Computed values

Calculations on a Cl atom (bonded to Ga of the surface; accepting an H bond from N) of reacted SiMe3Cl (split into C3H9FSi (with F from the slab, with no bond to the surface) and Cl (on Ga)) on GaN(10-10), with one F on each top Ga and one H on each top N (surface coverage 1.01 nm⁻²) with r2SCAN+rVV10 (remark: other products may be lower) yield a Cl–Ga bond length to the surface of 2.16 Å, a H···A contact length of the accepted hydrogen bond (D = N) of 2.60 Å and a z coordinate relative to the highest non-hydrogen atom of the slab without adsorbate of 0.5 Å.